DFT results

r2SCAN-D4//ωB97X-D3(BJ) gives the gas-phase ion-pair formation e⁻ + BCl2(OSiMe3) → BCl2⁺ + OSiMe3⁻ + e⁻ (remark: not checked against measurements) a thermochemical threshold E_th(0 K) of 10.85 eV. r2SCAN-D4//ωB97X-D3(BJ) gives the gas-phase dissociative ionization e⁻ + Ge(SMe)4 → Ge(SMe)3 + SMe⁺ + 2 e⁻ (remark: not checked against measurements) a thermochemical threshold E_th(0 K) of 11.99 eV. B2GP-PLYP-D3(BJ)//ωB97X-D3(BJ) gives the gas-phase ion-pair formation e⁻ + Zn(acac)2 → Zn(acac)⁺ + acac⁻ + e⁻ (acac: acetylacetonato) (remark: not checked against measurements) a thermochemical threshold E_th(0 K) of 8.38 eV. ωB97M-V//ωB97X-D3(BJ) predicts that the gas-phase dissociative ionization e⁻ + HfCpMe2 → HfMe2 + Cp⁺ + 2 e⁻ (remark: not checked against measurements; the spin-orbit correction may lower a closed shell slightly too much) has a thermochemical threshold E_th(0 K) of 12.75 eV. CCSD(T)//ωB97X-D3(BJ) gives the reaction GaCl(OH)(g) + e⁻ → GaCl⁻(g) + OH(g) (remark: not checked against measurements) a thermochemical threshold E_th(0 K) of 1.88 eV. r2SCAN-D4//ωB97X-D3(BJ) gives the gas-phase dissociative ionization e⁻ + GeMe2(NH2)2 → GeMe2(NH2) + NH2⁺ + 2 e⁻ (remark: not checked against measurements) a thermochemical threshold E_th(0 K) of 14.54 eV. PBE0-D3(BJ)//ωB97X-D3(BJ) gives the gas-phase dissociative ionization e⁻ + FeI2(CO) → FeI(CO)⁺ + I + 2 e⁻ (remark: not checked against measurements; includes a large, rough spin-orbit shift) a thermochemical threshold E_th(0 K) of 10.37 eV. PBE0-D3(BJ)//ωB97X-D3(BJ) gives the gas-phase dissociative ionization e⁻ + AlH(NHtBu) → AlH⁺ + NHtBu + 2 e⁻ (remark: not checked against measurements) a thermochemical threshold E_th(0 K) of 10.98 eV. CCSD(T)//ωB97X-D3(BJ) predicts that the reaction FeCl2(CO)(g) + e⁻ → FeCl2⁻(g) + CO(g) (remark: not checked against measurements) has a thermochemical threshold E_th(0 K) of -1.44 eV. B2GP-PLYP-D3(BJ)//ωB97X-D3(BJ) gives the gas-phase ion-pair formation e⁻ + SiH3(NEt2) → SiH3⁻ + NEt2⁺ (rearranged) + e⁻ (remark: not checked against measurements) a thermochemical threshold E_th(0 K) of 7.57 eV. PBE0-D3(BJ)//ωB97X-D3(BJ) predicts that the gas-phase dissociative ionization e⁻ + SiEt(OMe)3 → Si(OMe)3⁺ + C2H5 + 2 e⁻ (remark: not checked against measurements) has a thermochemical threshold E_th(0 K) of 9.95 eV. ωB97M-V//ωB97X-D3(BJ) gives the gas-phase dissociative electron attachment e⁻ + InMe(NH3) → In(NH3) + CH3⁻ (remark: not checked against measurements) a thermochemical threshold E_th(0 K) of 2.25 eV. ωB97M-V//ωB97X-D3(BJ) predicts that ion-pair production in the gas phase (e + RuOF3 → RuF3⁺ + O⁻ + e) (remark: not checked against measurements; unsure, as CCSD(T) disagrees; a ground state's spin is unsure) has a thermochemical threshold E_th(0 K) of 12.97 eV. B2GP-PLYP-D3(BJ)//ωB97X-D3(BJ) predicts that the gas-phase ion-pair formation e⁻ + RuO3F → RuO2F⁺ + O⁻ + e⁻ (remark: not checked against measurements; the double hybrid and the other functionals disagree; a ground state's spin is unsure; spin-contaminated) has a thermochemical threshold E_th(0 K) of 13.67 eV. CCSD(T)//ωB97X-D3(BJ) predicts that the TeF4⁻ + O dissociation channel of electron attachment to an isolated TeOF4 molecule (remark: not checked against measurements) has a thermochemical threshold E_th(0 K) of 0.11 eV. ωB97M-V//ωB97X-D3(BJ) predicts that the gas-phase dissociative electron attachment e⁻ + Ru(dmae)2 → Ru(dmae)⁻ + dmae (dmae: 2-dimethylaminoethoxo) (remark: not checked against measurements; a ground state's spin is unsure) has a thermochemical threshold E_th(0 K) of 4.73 eV.